Calculated properties

According to GGA-PBEsol, a neutral vacancy on the O sublattice in tetragonal samarium oxide chloride (P4/nmm) (24-atom host supercell) (remark: doubtful) has an electronic DOS in a window of about ±0.4 eV centered on the Fermi energy of 2.060 states/eV per atom and a spin polarization P close to the Fermi level of 100 %. According to GGA-PBE, Si7CGe6 (Cm) has an electronic DOS in a window of about ±0.4 eV centered on the Fermi energy of 0.072 states/eV per atom. At the r²SCAN level, a Ge-for-Si substitution (next to 2 Co and 2 Ni) in orthorhombic Co3NiSi8 (Cmmm) (doped with 6.25% germanium) shows an electronic DOS in a window of about ±0.4 eV centered on the Fermi energy of 0.252 states/eV per atom. At the WC level, Hf2ZrC2N (P3m1) (under +2.4% of biaxial strain in the (0001) plane) shows an electronic DOS in a window of about ±0.4 eV centered on the Fermi energy of 0.185 states/eV per atom. At the r²SCAN level, a Zn-for-Co substitution (next to 4 Co, 4 Ni and 4 Pt) in tetragonal Co3Pt2Ni3 (P4mm) (doped with 8.33% zinc) shows an electronic DOS in a window of about ±0.4 eV centered on the Fermi energy of 0.913 states/eV per atom, a spin polarization P close to the Fermi level of -67.80 %, a total spin magnetic moment of the cell of 33.32 μ_B and a maximum atom-resolved spin moment of 2.061 μ_B. According to LDA, hexagonal Mg14AgSb (P-6m2) has an electronic DOS in a window of about ±0.4 eV centered on the Fermi energy of 0.378 states/eV per atom. At the vdW-DF-C09 level, an I-for-S substitution (site 1 of 3) in trigonal Pt4S3Se5 (P3m1) (1 in every 9 substituted) shows an electronic DOS in a window of about ±0.4 eV centered on the Fermi energy of 0.267 states/eV per atom. According to GGA-PBEsol, a neutral Ta vacancy in HfTaNbC3 (Imm2) (30-atom cell) has an electronic DOS in a window of about ±0.4 eV centered on the Fermi energy of 0.260 states/eV per atom. At the r²SCAN level, a B-for-N substitution (site 1 of 3) in rhombohedral ZrTi4N5 (R-3m) (doped with 20% boron) shows an electronic DOS in a window of about ±0.4 eV centered on the Fermi energy of 0.349 states/eV per atom. At the PBE+D3(BJ) level, a neutral Ta vacancy in TaMoS4 (P-6m2) (24-atom cell) shows an electronic DOS in a window of about ±0.4 eV centered on the Fermi energy of 0.284 states/eV per atom. According to GGA-PBE, neutral antisite Mg on the Zr sublattice in tetragonal MgCu2ZrC2 (P4/mmm) (24-atom host supercell) has an electronic DOS in a window of about ±0.4 eV centered on the Fermi energy of 0.435 states/eV per atom. According to PBE+rVV10L, rock-salt tantalum(IV) carbide (Fm-3m) (remark: doubtful) has an electronic DOS in a window of about ±0.4 eV centered on the Fermi energy of 0.302 states/eV per atom.